r2SCAN run on low-density amorphous structure of InGaZnO4 at 4.75 grams per cubic centimetre, Zn atom (bonded to 4 O; 3.48 Å from the defect) at an O vacancy holding one H (charge -1; as H on metal; the missing O was bonded to 1 In, 1 Ga and 1 Zn; nearest metals Zn at 1.6 Å, Ga at 2.0 Å, In at 2.5 Å, Ga at 3.2 Å and Zn at 3.7 Å) (remark: not checked against measurements; a learned potential made the glass; metals trap two of the electrons, and in HSE06 such forms are almost never as stable as charge +1; without the cell's charged background, about 0.2 eV higher per unit of positive charge; with the core hole its sign may differ) finished: initial-state ΔBE(Zn 1s) vs. the Zn mean in the defect-free film = -0.01 eV, initial-state Zn 1s core-level binding energy shift relative to the same atom in the defect-free structure = -0.43 eV